Cs2Sn4Cl5Br5 (Cm) by DFT-PBE => average nearest-neighbor distance around Cs (CN = 10) 3.810 Å
CsGeCl3 (P21/m) by DFT-PBEsol => average nearest-neighbor distance around Cs (CN = 10) 3.603 Å